DFT results

orthorhombic bismuth sulfobromide (Pnma, orthorhombic) / r2SCAN+rVV10 / electron effective mass 0.62 m_e
monoclinic MgZnTi2O6 (C2/c, monoclinic) / DFT (r2SCAN) / electron effective mass 3.40 m_e
AlP3O9 (Cc) / DFT (r2SCAN) / electron effective mass 0.53 m_e
PbSnCl4 (P21/c) / r2SCAN+rVV10 / electron effective mass 0.85 m_e
Sn2Te5 (C2/m) / r2SCAN+rVV10 / electron effective mass 0.16 m_e
Ru7IrO16 (Immm) / hybrid DFT (HSE06) / electron effective mass 0.59 m_e
Tl2CeScTe4 (P2/m) / r2SCAN+rVV10 / electron effective mass 1.00 m_e
BaIrTeO6 (P312) / DFT (r2SCAN) / electron effective mass 8.70 m_e
Cs3LuAs2 (Ibam) / r2SCAN+rVV10 / electron effective mass 0.40 m_e
monoclinic C7H7ClO2S (P21/c, monoclinic) / r2SCAN+rVV10 / electron effective mass 5.70 m_e
rhombohedral CsKO (R3m, rhombohedral) / r2SCAN+rVV10 / electron effective mass 0.39 m_e
monoclinic Rb2K3NaBr6 (C2/m, monoclinic) / r2SCAN+rVV10 / electron effective mass 0.38 m_e
monoclinic LiTlCaO3 (P21/m, monoclinic) / DFT (r2SCAN) / electron effective mass 0.37 m_e
rhombohedral Bi2Te3 (R-3m) / HSE06 with spin–orbit coupling / electron effective mass 0.16 m_e [experiment: electron mass 0.58 m_e (tetradymite, density-of-states)]
Sr3ZrV2O9 (C2) / r2SCAN+U / electron effective mass 1.40 m_e
orthorhombic potassium yttrium pyrophosphate (Cmcm, orthorhombic) / DFT (r2SCAN) / electron effective mass 0.52 m_e
ZnMn2Cl6 (C2/c) / r2SCAN+U+rVV10 / electron effective mass 4.30 m_e
monoclinic Rb3NaAu2Bi2 (Pm, monoclinic) / r2SCAN+rVV10 / electron effective mass 0.31 m_e
monoclinic K3Np2PuS6 (C2/m, monoclinic) / r2SCAN+rVV10 / electron effective mass 4.00 m_e
trigonal Rb2MgFeH6 (P-3m1, trigonal) / DFT (r2SCAN) / electron effective mass 1.60 m_e
Sr2LaGaO5 (Fmmm) / DFT (r2SCAN) / electron effective mass 2.30 m_e
trigonal CsHgNbCl6 (P312, trigonal) / r2SCAN+rVV10 / electron effective mass 6.70 m_e
Mn2O3F (Cmcm) / r2SCAN+U / electron effective mass 0.49 m_e
trigonal SrSbAsO6 (P312, trigonal) / DFT (r2SCAN) / electron effective mass 0.45 m_e